With HSE06, we obtain for neutral Pt on the Ni site (site 4 of 4) in Mn2Ni9Pt in Cmmm, #65 (24-atom cell) a density of states within about 0.4 eV of the Fermi level of 0.285 states/eV per atom, a spin polarisation near the Fermi level of -27.26 %, a net spin moment of the cell of 31.62 μB and a largest spin moment on one atom of 3.944 μB.
With LDA, we obtain for GePd3 in I4/mcm, #140 a density of states within about 0.4 eV of the Fermi level of 0.350 states/eV per atom.
Calculations on Te substituting for Sb in FrPbSb in C2/m, #12 (1 in 12) with r²SCAN+rVV10 yield a density of states within about 0.4 eV of the Fermi level of 0.174 states/eV per atom.
With r2SCAN, we obtain for the neutral Hf vacancy (site 2 of 2) in Hf5N6Ti in R32, #155 (48-atom cell) a density of states within about 0.4 eV of the Fermi level of 0.273 states/eV per atom.
Calculations on Zr substituting for Ti in L21 Co2GaTi (1 in 8) with r2SCAN yield a density of states within about 0.4 eV of the Fermi level of 0.416 states/eV per atom, a spin polarisation near the Fermi level of 57.11 %, a net spin moment of the cell of 8.178 μB and a largest spin moment on one atom of 0.818 μB.
With r²SCAN+D3(BJ), we obtain for Ba substituting for Sr in Ca2NSrZn in Pmmm, #47 (1 in 6) a density of states within about 0.4 eV of the Fermi level of 0.661 states/eV per atom.
With PBEsol, we obtain for NiBiSe in P213 a density of states within about 0.4 eV of the Fermi level of 0.495 states/eV per atom.
Calculations on P substituting for N in Sc3SnN2 in P63/mmc (1 in 12) with LDA yield a density of states within about 0.4 eV of the Fermi level of 0.262 states/eV per atom.
With LDA, we obtain for Al2CoTi2 in I4mm, #107 a density of states within about 0.4 eV of the Fermi level of 0.832 states/eV per atom.
Calculations on ordered Cs1.5Na0.5LaRuO6 in P-4m2, #115 with PBEsol yield a density of states within about 0.4 eV of the Fermi level of 0.504 states/eV per atom and an energy of mixing from Cs2LaRuO6 and Na2LaRuO6 in the Fm-3m structure of 0.585 meV/atom.
Calculations on Ru substituting for Ge in Ge2Hf3 in P4/mbm, #127 (1 in 12) with rev-vdW-DF2 yield a density of states within about 0.4 eV of the Fermi level of 0.662 states/eV per atom.
Calculations on CoIrLa6Pt2 in R3, #146 with SG4 yield a density of states within about 0.4 eV of the Fermi level of 0.763 states/eV per atom.
With HSE06, we obtain for a neutral Cu vacancy in HfPd5Cu2 in C2/m (32-atom cell) a density of states within about 0.4 eV of the Fermi level of 0.141 states/eV per atom.
Calculations on Sn substituting for Ni in NiAl2O4 in I41/amd (1 in 4) with r2SCAN yield a density of states within about 0.4 eV of the Fermi level of 0.228 states/eV per atom, a spin polarisation near the Fermi level of -73.40 %, a net spin moment of the cell of 4.46 μB and a largest spin moment on one atom of 1.462 μB.
Calculations on Bi substituting for P (6-fold site) in α-P2W (1 in 24) with vdW-DF yield a density of states within about 0.4 eV of the Fermi level of 0.352 states/eV per atom.
With PBEsol, we obtain for Re substituting for Cu in triclinic CuO4W (1 in 4) (remark: not the ground state) a density of states within about 0.4 eV of the Fermi level of 0.404 states/eV per atom, a spin polarisation near the Fermi level of 34.58 % and a net spin moment of the cell of 2 μB.
Calculations on AlNb3Ru4 in P4/mmm, #123 with HSE06 yield a density of states within about 0.4 eV of the Fermi level of 0.475 states/eV per atom.
With MS-PBEl, we obtain for a neutral Ta vacancy in TaTi3C4 in Cmmm (48-atom cell) a density of states within about 0.4 eV of the Fermi level of 0.214 states/eV per atom.
Calculations on 2Ha-Se2Ta with SCAN+rVV10 yield a density of states within about 0.4 eV of the Fermi level of 0.651 states/eV per atom.
With optB86b-vdW, we obtain for Ge2Ti3 in P4/mbm, #127 a density of states within about 0.4 eV of the Fermi level of 0.842 states/eV per atom.
Calculations on neutral Sc on the Pt site (11-fold site) in PPt5Sc in P4/mmm, #123 (28-atom cell) with BEEF-vdW yield a density of states within about 0.4 eV of the Fermi level of 0.328 states/eV per atom.
Calculations on CoNiRu2 in Pmmm, #47 with r2SCAN yield a density of states within about 0.4 eV of the Fermi level of 1.165 states/eV per atom, a spin polarisation near the Fermi level of -4.78 % and a largest spin moment on one atom of 1.658 μB.
With r2SCAN, we obtain for Au substituting for Pd (14-fold site) in Pd3B in Pnma (1 in 24) a density of states within about 0.4 eV of the Fermi level of 0.352 states/eV per atom.
Calculations on AlGaRhRuTa2 in Amm2, #38 with optB88-vdW yield a density of states within about 0.4 eV of the Fermi level of 0.459 states/eV per atom.
Calculations on CuO in P4_2/mmc, #131 with r²SCAN+rVV10 yield a density of states within about 0.4 eV of the Fermi level of 0.566 states/eV per atom.
With WC, we obtain for Pd6TaV in P4/mmm, #123 a density of states within about 0.4 eV of the Fermi level of 0.747 states/eV per atom and a largest spin moment on one atom of 2.019 μB.
With MS1, we obtain for neutral B in an interstitial position in C2CuZr4 in Cmcm, #63 (28-atom cell) a density of states within about 0.4 eV of the Fermi level of 0.567 states/eV per atom.
With PBEsol, we obtain for As2Pd8Sn in P-1, #2 a density of states within about 0.4 eV of the Fermi level of 0.407 states/eV per atom, a shear modulus (Hill average) of 43.80 GPa, a Young's modulus (Hill average) of 121.2 GPa, a Poisson's ratio (Hill average) of 0.383, a longitudinal speed of sound in a polycrystal of 4.597 km/s and a transverse speed of sound in a polycrystal of 2.001 km/s.
With optB88-vdW, we obtain for Cu substituting for Nb (site 2 of 2) in NbSe2 in P6_3/mmc, #194 (1 in 12) a density of states within about 0.4 eV of the Fermi level of 0.669 states/eV per atom.
With HSE06, we obtain for Co substituting for Rh in Ir3Rh2 in I4/mmm, #139 (1 in 10) a density of states within about 0.4 eV of the Fermi level of 0.760 states/eV per atom, a spin polarisation near the Fermi level of 0.53 % and a largest spin moment on one atom of 2.435 μB.
With HSE06, we obtain for AlIn2Sr2 in C2/m, #12 a density of states within about 0.4 eV of the Fermi level of 0.388 states/eV per atom.
With r²SCAN+SOC, we obtain for a neutral Sn-on-Ru antisite in Ru3Sn2S2 in R-3m (28-atom cell) a density of states within about 0.4 eV of the Fermi level of 0.573 states/eV per atom.